hydroxylated m-HfO₂(1̄11) slab with 2.3 singly coordinated and 2.3 bridge-bonded OH groups per nm² of surface, surface O atom (bonded to 3 Hf, and to Hf of the adsorbate; 1.4 Å below the adsorbate-free surface's top heavy atom) beside the adsorbed product of the step O-H* + O-Hf(NEt2)3* → (O)2Hf(NEt2)2* + HNEt2 (earlier: Hf(NEt2)4 binds at O-H and loses NEt2 as HNEt2), coverage 0.76 × 10¹⁴ cm⁻²
functional: PBEsol ΔSCF on r2SCAN+rVV10 geometries
remark: its lab check passed, but had no case like this; the product may have lower forms
O 1s binding energy (referenced to the vacuum level of the adsorbate-free surface, calibrated to one measured line): 534.90 eV
O 1s core-level shift with respect to the substrate line: -0.45 eV

a-Al₂O₃ (7.2 OH/nm²), reaction O-H* + MoO2Cl2 → O-MoO2Cl* + HCl at a full inhibitor layer of hexafluoroacetylacetone (enol) (bound by Hhfac + OH* → C5HO2F6* + H2O; 2.7 per nm²), at a gas pressure of 10 Pa, in a 1.11 nm² simulation cell
functional: transition-state theory on r2SCAN+rVV10
remark: not checked against measurements; one patch of a glass that a learned potential made; the slab has a lower form; with estimated vibrations
Arrhenius activation energy Ea with the adsorbed state as initial state, T = 400 °C: 1.06 eV
log10 of the pre-exponential factor for the reaction from the adsorbed state in s⁻¹ at 400 °C: 11.6
lg(k/s⁻¹) for the reaction starting from the adsorbed state, 400 °C: 3.7
log10 of the reverse rate constant in s⁻¹ at 400 °C: 9.0
log10 of the fraction of impinging molecules that react at 400 °C: -10.2